First-principles data

Formula, Space group, Functional, Result
RbPaTe₂Cl, "P2₁/m, No. 11", r2SCAN+rVV10, "electrons per atom (filled shells, Rb 4p) 6.0; band centre from the valence band top (filled shells, Rb 4p) -11.56 eV; electrons per atom (filled shells, Pa 6d) 2.4; electrons per atom (filled shells, Pa 5f) 1.8; band centre from the valence band top (filled shells, Pa 5f) -0.78 eV; electrons per atom (filled shells, Te 5s) 1.7"
Cs2LiCrH6, P-3m1, DFT-r2SCAN, "electrons per atom (filled shells, Cs 5p) 6.0; band centre from the valence band top (filled shells, Cs 5p) -7.73 eV; electrons per atom (filled shells, Cr 3d) 4.9; band centre from the valence band top (filled shells, Cr 3d) -0.69 eV; electrons per atom (filled shells, H 1s) 1.4; band centre from the valence band top (filled shells, H 1s) -1.61 eV"
ZnRu2(NH3)6Br7, P21/m, r2SCAN+rVV10, "electrons per atom (filled shells, Zn 3d) 10; band centre from the valence band top (filled shells, Zn 3d) -6.65 eV; electrons per atom (filled shells, Ru 4d) 6.8; band centre from the valence band top (filled shells, Ru 4d) -1.64 eV; electrons per atom (filled shells, N 2p) 4.2; band centre from the valence band top (filled shells, N 2p) -7.25 eV"
nickel palladium germanide (NiPd₂Ge₄), "R3̄m, No. 166", DFT-r2SCAN, "electrons per atom (filled shells, Ge 4p) 2.6; band centre from the Fermi level (filled shells, Ge 4p) -3.87 eV"
La-Cu-Al compound LaCu₂Al₁₀, "Fmmm, No. 69", DFT-r2SCAN, "electrons per atom (filled shells, La 5d) 2.5; band centre from the Fermi level (filled shells, La 5d) -2.78 eV; electrons per atom (filled shells, La 4f) 0.2; band centre from the Fermi level (filled shells, La 4f) -1.15 eV; electrons per atom (filled shells, Cu 3d) 9.7; band centre from the Fermi level (filled shells, Cu 3d) -4.16 eV"
Sc-Co compound Sc₂Co₃, "Immm, No. 71", DFT-r2SCAN, "electrons per atom (filled shells, Sc 3d) 1.9; band centre from the Fermi level (filled shells, Sc 3d) -2.04 eV; electrons per atom (filled shells, Co 3d) 7.8; band centre from the Fermi level (filled shells, Co 3d) -2.44 eV"
Sr5Ir, Pmma, DFT-r2SCAN, "electrons per atom (filled shells, Ir 5d) 8.9; band centre from the Fermi level (filled shells, Ir 5d) -1.68 eV"
GaSeBr, "Pmn2₁, No. 31", r2SCAN+rVV10, "electrons per atom (filled shells, Ga 4s) 1.0; band centre from the valence band top (filled shells, Ga 4s) -6.92 eV; electrons per atom (filled shells, Ga 4p) 1.7; electrons per atom (filled shells, Se 4p) 4.3; band centre from the valence band top (filled shells, Se 4p) -2.48 eV; electrons per atom (filled shells, Br 4p) 5.3"
Fe-Rh-Ir compound Fe₂Rh₃Ir₃, "Pmmm, No. 47", DFT-r2SCAN, "electrons per atom (filled shells, Fe 3d) 6.4; band centre from the Fermi level (filled shells, Fe 3d) -3.62 eV; electrons per atom (filled shells, Rh 4d) 8.2; band centre from the Fermi level (filled shells, Rh 4d) -3.03 eV; electrons per atom (filled shells, Ir 5d) 7.9; band centre from the Fermi level (filled shells, Ir 5d) -3.39 eV"
AgS₂IO₈, "C2/m, No. 12", r2SCAN+rVV10, "electrons per atom (filled shells, O 2p) 4.8; band centre from the valence band top (filled shells, O 2p) -4.32 eV"
KH₃Se₂O₈, "P2₁/c, No. 14", DFT-r2SCAN, "electrons per atom (filled shells, O 2p) 4.9; band centre from the valence band top (filled shells, O 2p) -2.24 eV"
Sc-Zr-Ni compound ScZrNi, "Cm, No. 8", DFT-r2SCAN, "electrons per atom (filled shells, Sc 3d) 1.8; band centre from the Fermi level (filled shells, Sc 3d) -1.62 eV; electrons per atom (filled shells, Zr 4d) 3.2; band centre from the Fermi level (filled shells, Zr 4d) -1.76 eV; electrons per atom (filled shells, Ni 3d) 8.8; band centre from the Fermi level (filled shells, Ni 3d) -2.41 eV"
Rh-Ga-Al compound Rh₅Ga₂Al, "Pbam, No. 55", DFT-r2SCAN, "electrons per atom (filled shells, Al 3p) 2.0; band centre from the Fermi level (filled shells, Al 3p) -3.92 eV"
calcium magnesium zinc fluoride (CaMgZnF₆), "P3̄1c, No. 163", DFT-r2SCAN, "electrons per atom (filled shells, Zn 3d) 10; band centre from the valence band top (filled shells, Zn 3d) -2.46 eV; electrons per atom (filled shells, F 2p) 5.8; band centre from the valence band top (filled shells, F 2p) -2.14 eV"
C₁₅H₁₂AuNO₂, "P1̄, No. 2", r2SCAN+rVV10, "electrons per atom (filled shells, C 2p) 2.8; band centre from the valence band top (filled shells, C 2p) -4.65 eV; electrons per atom (filled shells, O 2p) 4.4; band centre from the valence band top (filled shells, O 2p) -3.84 eV"
neodymium palladium antimonide (NdPdSb), "P6₃/mmc, No. 194", DFT-r2SCAN, "electrons per atom (filled shells, Sb 5p) 3.8; band centre from the Fermi level (filled shells, Sb 5p) -3.30 eV"
Hf₂ZrFeIr₂Al₃, "Cm, No. 8", DFT-r2SCAN, "electrons per atom (filled shells, Ir 5d) 8.0; band centre from the Fermi level (filled shells, Ir 5d) -3.26 eV; electrons per atom (filled shells, Al 3p) 2.3; band centre from the Fermi level (filled shells, Al 3p) -3.11 eV"
Y-Cu-Al compound Y₅Cu₄Al, "P4/mmm, No. 123", DFT-r2SCAN, "electrons per atom (filled shells, Y 4d) 2.2; band centre from the Fermi level (filled shells, Y 4d) -1.98 eV; electrons per atom (filled shells, Cu 3d) 9.7; band centre from the Fermi level (filled shells, Cu 3d) -3.15 eV; electrons per atom (filled shells, Al 3p) 2.3; band centre from the Fermi level (filled shells, Al 3p) -2.00 eV"
zirconium nickel rhodium boride (Zr₂Ni₂Rh₄B), "I4/mmm, No. 139", DFT-r2SCAN, "electrons per atom (filled shells, Zr 4d) 2.9; band centre from the Fermi level (filled shells, Zr 4d) -3.04 eV; electrons per atom (filled shells, Ni 3d) 8.8; band centre from the Fermi level (filled shells, Ni 3d) -1.81 eV; electrons per atom (filled shells, Rh 4d) 8.3; band centre from the Fermi level (filled shells, Rh 4d) -2.95 eV"
C₁₂H₁₂Cl₄N₂O₂U, "P1̄, No. 2", r2SCAN+rVV10, "electrons per atom (filled shells, U 5f) 2.7; band centre from the valence band top (filled shells, U 5f) -1.70 eV; electrons per atom (filled shells, C 2p) 2.7; band centre from the valence band top (filled shells, C 2p) -4.69 eV; electrons per atom (filled shells, O 2p) 4.4; band centre from the valence band top (filled shells, O 2p) -2.60 eV"
Zn3Ga2Te6, C2, r2SCAN+rVV10, "electrons per atom (filled shells, Zn 3d) 10; band centre from the valence band top (filled shells, Zn 3d) -7.07 eV; electrons per atom (filled shells, Ga 4s) 1.2; band centre from the valence band top (filled shells, Ga 4s) -7.21 eV; electrons per atom (filled shells, Ga 4p) 1.9; electrons per atom (filled shells, Te 5s) 1.8"
Ba5P2O2, Ima2, r2SCAN+rVV10, "electrons per atom (filled shells, Ba 5p) 5.9; band centre from the valence band top (filled shells, Ba 5p) -12.70 eV; electrons per atom (filled shells, P 3p) 4.8; band centre from the valence band top (filled shells, P 3p) -0.69 eV; electrons per atom (filled shells, O 2p) 5.3; band centre from the valence band top (filled shells, O 2p) -2.47 eV"
silver tantalum niobium oxide (Ag₂TaNbO₆), "P2₁2₁2, No. 18", DFT-r2SCAN, "electrons per atom (filled shells, O 2p) 4.9; band centre from the valence band top (filled shells, O 2p) -3.14 eV"
chalcopyrite-type ZnGeP₂, -, DFT-r2SCAN, "electrons per atom (filled shells, Zn 3d) 10; band centre from the valence band top (filled shells, Zn 3d) -6.95 eV; electrons per atom (filled shells, Ge 4s) 1.3; band centre from the valence band top (filled shells, Ge 4s) -10.03 eV; electrons per atom (filled shells, Ge 4p) 2.4; electrons per atom (filled shells, P 3p) 4.0"
bismuth protactinium selenide (BiPaSe₄), "P2/m, No. 10", r2SCAN+rVV10, "electrons per atom (filled shells, Bi 6s) 2.0; band centre from the valence band top (filled shells, Bi 6s) -9.70 eV; electrons per atom (filled shells, Bi 6p) 2.2; electrons per atom (filled shells, Pa 6d) 2.7; electrons per atom (filled shells, Pa 5f) 1.6; band centre from the valence band top (filled shells, Pa 5f) -0.95 eV"
sodium terbium tungsten oxide (Na₅TbW₄O₁₆), "I4₁/a, No. 88", DFT-r2SCAN, "electrons per atom (filled shells, Tb 5d) 1.1; band centre from the valence band top (filled shells, Tb 5d) -2.89 eV; electrons per atom (filled shells, W 5d) 3.2; band centre from the valence band top (filled shells, W 5d) -3.47 eV; electrons per atom (filled shells, O 2p) 4.9; band centre from the valence band top (filled shells, O 2p) -1.87 eV"
FeV(PO₄)₂, "P1, No. 1", r2SCAN+U, "electrons per atom (filled shells, O 2p) 5.0; band centre from the valence band top (filled shells, O 2p) -4.67 eV"
uranium rhodium silicide (URhSi), "Pnma, No. 62", DFT-r2SCAN, "electrons per atom (filled shells, Si 3p) 2.5; band centre from the Fermi level (filled shells, Si 3p) -3.33 eV"
Ca2Pd4AuGa3, P-4m2, DFT-r2SCAN, "electrons per atom (filled shells, Ga 4p) 2.3; band centre from the Fermi level (filled shells, Ga 4p) -2.98 eV"
chromium titanium telluride (CrTi₃Te₆), "R3̄, No. 148", DFT-r2SCAN, "electrons per atom (filled shells, Te 5p) 4.5; band centre from the Fermi level (filled shells, Te 5p) -3.24 eV"
Y₅AsS₄, "Immm, No. 71", DFT-r2SCAN, "electrons per atom (filled shells, Y 4d) 2.1; electrons per atom (filled shells, As 4s) 1.5; band centre from the Fermi level (filled shells, As 4s) -11.63 eV; electrons per atom (filled shells, As 4p) 3.9; band centre from the Fermi level (filled shells, As 4p) -3.45 eV; electrons per atom (filled shells, S 3p) 4.7"
barium ruthenium germanide (BaRu₄Ge₄), "I4/m, No. 87", DFT-r2SCAN, "electrons per atom (filled shells, Ge 4p) 2.8; band centre from the Fermi level (filled shells, Ge 4p) -3.70 eV"